When Ba3Zn3N4 (space group No. 2) is calculated with r²SCAN, the volume is 23.4 Å³/atom.